Computed values

With HSE06 hybrid DFT, we obtain for cubic IrPS (space group P213) (+3.6% [001] uniaxial strain, lateral dimensions fixed) (remark: without LO-TO splitting) a highest optical phonon frequency at Γ of 476 cm⁻¹.
With DFT (PBEsol), we obtain for SnZn3Se2STe (space group Cm) (remark: without LO-TO splitting) a highest optical phonon frequency at Γ of 286 cm⁻¹.
Calculations on rhombohedral WMo4 (space group R-3m) with PET-OMat-S (machine-learned potential) (remark: without LO-TO splitting) yield a highest optical phonon frequency at Γ of 229 cm⁻¹.
With AM05, we obtain for L10 AuCu (space group P4/mmm) (remark: without LO-TO splitting) a highest optical phonon frequency at Γ of 204 cm⁻¹.
With DFT (PBEsol), we obtain for MgAs2O6 (space group P-31m) (-0.8% uniaxial strain along [11-20]) (remark: without LO-TO splitting) a highest optical phonon frequency at Γ of 729 cm⁻¹.
Calculations on MgZn3S3Se (space group R3m) with r2SCAN meta-GGA (remark: without LO-TO splitting) yield a highest optical phonon frequency at Γ of 358 cm⁻¹.
With DFT (PBEsol), we obtain for Mg2Mn2SeTe3 (space group P-4m2) (on the lattice of Mg2Zn2SeTe3) (remark: without LO-TO splitting) a highest optical phonon frequency at Γ of 310 cm⁻¹.
Calculations on tetragonal Ba3Hf2O7 (space group I4/mmm) (+1.5% isotropic strain within the (100) plane) with DFT (PBEsol) (remark: without LO-TO splitting) yield a highest optical phonon frequency at Γ of 639 cm⁻¹.